Simulation summary

compound	symmetry	theory	number of 5s electrons per tellurium atom in filled states	DOS-weighted average of E − E_VBM over occupied Te 5s states [eV]	number of 5p electrons per tellurium atom in filled states	DOS-weighted average of E − E_VBM over occupied Te 5p states [eV]
BaCdOTe	#186	r²SCAN+rVV10	1.9	-10.52	5.2	-1.82